First-principles data

crystal & symmetry & system & method & lowest Γ-point phonon frequency excluding acoustic modes (imaginary reported as negative) [cm-1] \\
\hline
Hf2WAl3 & R-3m & +3% uniaxial strain along [0001] & HISS & 110.7 \\